First-principles data

* Ge2HfO8Sn (space group Imm2): r2SCAN lattice parameter a 6.504 Å, unit-cell parameter b 6.560 Å, c-axis lattice parameter 6.110 Å, density 7.268 g/cm³, ⟨d_NN⟩ 1.908 Å
* AlCaGaS4 (space group P4/nbm): HLE16 m_e* 0.43 mₑ
* NiPd (space group R-3m): PBEsol volume 12.7 Å3/atom
* Ga3La2Mg (space group P4/mmm): PBEsol density 6.197 g/cm³, ⟨d_NN⟩ 3.035 Å, lattice parameter a 3.475 Å, c-axis lattice parameter 11.34 Å, average distance from the Mg site to its 14 nearest neighbors 3.144 Å